First-principles data

MgCdTe2 (Cm), (010) surface, 6.9 Å film by r2SCAN meta-GGA -> EA 3.31 eV
monoclinic In2SSeTe (#8), two-dimensional structure, 1 layer by HSE06+D3(BJ) (remark: doubtful) -> E_vac − E_VBM 5.27 eV